Computed values

formula & symmetry & theory & remark & ΔH_mix relative to Sn₂GeSi (P4̄m2) and Sn₂GePb (P4̄m2) [meV atom⁻¹] \\
\hline
Sn6Ge3PbSi2 & C2 & r2SCAN meta-GGA & doubtful: it includes the strain energy of another functional's geometry & 6.496 \\